First-principles data

With r2SCAN+rVV10 with HSE06 band edges, we obtain for orthorhombic CdP2(100) on top of cubic Y2O3(110) a band offset VBM(film) − VBM(substrate) of 2.42 eV and a band offset CBM(film) − CBM(substrate) of -1.14 eV. With r2SCAN with hybrid band edges, we obtain for amorphous Si0.7Ta0.3O1.31N0.56 on GaN (remark: a learned potential made the glass; this method failed a lab check: barrier for electrons) a conduction band discontinuity (barrier for electrons) of 1.927 eV. With r2SCAN+rVV10, we obtain for tetragonal WSi2(001) deposited on rhombohedral RbPrSe2(10-14) (remark: this method failed a lab check: work of separation) an interfacial work of separation of 0.83 J/m². With r2SCAN with HSE06 band edges, we obtain for a Ni2In3/AlN(10-10) Schottky junction (remark: this method failed its lab check) a Schottky barrier Φn of 2.84 eV and a Schottky barrier Φp of 2.76 eV. Calculations on orthorhombic NiSi(001) deposited on tetragonal RbAlF4(001) with r2SCAN+rVV10 (remark: this method failed a lab check: work of separation) yield an interfacial work of separation of 0.22 J/m². With DFT (r2SCAN), we obtain for an amorphous La0.7B0.3O1.5 gate dielectric on GaN (remark: a learned potential made the glass) an insulator mass density ρ of 5.440 g/cm3 and an ion-clamped dielectric constant of the insulator of 3.713. With dielectric-dependent PBE0, we obtain for an amorphous Ti0.9Hf0.1O2 gate dielectric on single-layer MoS2 (remark: a learned potential made the glass; this method failed its lab check) a calculated Eg of the dielectric of 4.671 eV. Calculations on cubic PrN(100) on top of bixbyite Ho2O3(100) with r2SCAN+rVV10 with HSE06 band edges (remark: 4f levels left out) yield a band offset VBM(film) − VBM(substrate) of 2.10 eV and a band offset CBM(film) − CBM(substrate) of -3.02 eV. With r2SCAN with HSE06 band edges, we obtain for a VPt2/AlN(0001) Schottky junction (remark: this method failed its lab check) a Schottky barrier Φn of 3.15 eV and a Schottky barrier Φp of 2.46 eV. With r2SCAN+rVV10, we obtain for cubic LaPd3(110) deposited on TiSi2(010) (Cmcm) an interfacial work of separation of 3.51 J/m², a smallest cross-interface atomic separation of 2.32 Å and a contact potential of -1.08 eV. With r2SCAN with hybrid band edges, we obtain for amorphous Hf0.6Sc0.4O1.31N0.33 on 4H-SiC (remark: a learned potential made the glass; this method failed a lab check: barrier for electrons) a conduction band discontinuity (barrier for electrons) of 0.143 eV. Calculations on the hexagonal Hf(10-11)/zircon-type ZrSiO4(100) interface with r2SCAN+rVV10 with HSE06 band edges (remark: this method failed a lab check: a barrier's change between two metals on one substrate) yield a Schottky barrier Φn of 1.24 eV and a Schottky barrier Φp of 5.25 eV.